First-principles data

crystal & symmetry & case & method & remark & result \\
\hline
cubic ordered Hf₀.₂₅Zr₀.₇₅C & Pm3̄m & - & PET-OMat-S (machine-learned potential) & - & volume 12.9 Å3/atom \\
trigonal Pb₃HfZr₂S₉ & P3m1 & - & MACE-MPA-0 (machine-learned potential) & - & softest optical mode frequency at q = 0 (negative if unstable) -74.29 cm⁻¹ \\
cubic LaLuAl₂O₆ & Fm3̄m & - & PET-OMat-S (machine-learned potential) & - & volume 10.5 Å3/atom \\
orthorhombic Mo₃Al₅ & Pmmm & - & MACE-MPA-0 (machine-learned potential) & doubtful: it relaxed to a cell whose proportions differ from the given one's by over 8%; without LO-TO splitting & highest optical phonon frequency at Γ 364 cm⁻¹ \\
rhombohedral NaYF₄ & R3̄m & constrained to the NaInF₄ lattice & DFT (LDA) & - & compression modulus 93 GPa \\
orthorhombic KLaSn₂O₆ & Amm2 & ε_biax = +2% in the (010) plane, all other strains zero & DFT (PBE) & - & calculated bandgap 0.73 eV \\
hexagonal WReSe₄ & P6̄m2 & - & optB88-vdW & - & c33 49.08 GPa; c44 13.94 GPa; Poisson's ratio (Hill) 0.268 \\
cubic Ca₂ZrTiO₆ & Fm3̄m & - & MACE-MPA-0 (machine-learned potential) & - & softest optical mode frequency at q = 0 (negative if unstable) -223.9 cm⁻¹ \\
K2NiF4-type Sr₂SnO₄ & I4/mmm & +1.5% biaxial strain parallel to (001) & PET-MAD-S 1.6 (machine-learned potential) & - & ΔE vs. the undeformed cell 4.395 meV atom⁻¹; mean in-plane normal stress in the tension-positive convention 3.049 GPa \\
hexagonal Ti₃Co₃PbSi₂ & P6̄2m & - & LDA (VWN) & - & calculated bandgap 0.00 eV \\
orthorhombic Zn₂HgTe₃ & Imm2 & - & PET-OMat-S (machine-learned potential) & without LO-TO splitting & highest optical phonon frequency at Γ 169 cm⁻¹ \\
wurtzite AlAs & P63mc & -1% biaxial strain in the (10-10) plane & GFN1-xTB (tight binding) & - & ΔE vs. the undeformed cell 1.615 meV atom⁻¹; mean in-plane normal stress in the tension-positive convention -1.200 GPa \\